First-principles data

PdHCl6 [C2/m] | vdW-DF | electronic density of states near the Fermi level (within about 0.2 eV) 1.453 states/eV per atom
NpPt [#63], +3% biaxial strain parallel to (001), zero out-of-plane strain | DFT (r2SCAN) | electronic density of states near the Fermi level (within about 0.2 eV) 0.854 states/eV per atom | mean Fermi speed 4.012 10⁵ m/s | DOS spin polarization near EF 34.48 % | maximum spin magnetic moment on a single atom 3.747 Bohr magnetons | ΔE vs. the undeformed cell 25.45 meV/atom | avg. in-plane stress (+ = tension) 5.494 GPa
Sr2Fe4GeP3 [#38], +2.25% shear deformation between [100] and [010] | DFT (r2SCAN) | electronic density of states near the Fermi level (within about 0.2 eV) 0.531 states/eV per atom | ΔE vs. the undeformed cell 2.114 meV/atom | shear stress component 1.822 GPa
rutile VO2 | DFT (LDA) | electronic density of states near the Fermi level (within about 0.2 eV) 0.569 states/eV per atom | DOS spin polarization near EF 73.19 % | maximum spin magnetic moment on a single atom 0.943 Bohr magnetons
Ta2Nb2Ni5 [Immm], on the lattice of Ta2Nb2Ir5 | HSE12 | electronic density of states near the Fermi level (within about 0.2 eV) 0.555 states/eV per atom
LaNi [#63], ε_biax = -2% in the (001) plane | DFT-PBEsol | electronic density of states near the Fermi level (within about 0.2 eV) 0.802 states/eV per atom | mean Fermi speed 4.096 10⁵ m/s | ΔE vs. the undeformed cell 3.015 meV/atom | avg. in-plane stress (+ = tension) -1.078 GPa
Co3Pt2 [#164], ε_biax = +1.5% in the (0001) plane | AM05 | electronic density of states near the Fermi level (within about 0.2 eV) 1.065 states/eV per atom | DOS spin polarization near EF -39.84 % | maximum spin magnetic moment on a single atom 1.839 Bohr magnetons
Cr3B4 [#71] | rSCAN | electronic density of states near the Fermi level (within about 0.2 eV) 0.609 states/eV per atom
TiRhCu2Ni2 [#44] | HISS | electronic density of states near the Fermi level (within about 0.2 eV) 0.455 states/eV per atom
hcp Pt [#194] | DFT (r2SCAN) | electronic density of states near the Fermi level (within about 0.2 eV) 1.610 states/eV per atom
TaPt6Sn [#123] | optB88-vdW | electronic density of states near the Fermi level (within about 0.2 eV) 0.563 states/eV per atom
Sb2B2P3As [#156] | DFT (LDA) | electronic density of states near the Fermi level (within about 0.2 eV) 0.234 states/eV per atom